Computed values

- NaScSSe (P3m1): HSE (remark: doubtful) mean electron effective mass 1.13 m_e
- Pb2SnS2Te (P-3m1): r2SCAN-L (remark: doubtful) mean electron effective mass 0.14 m_e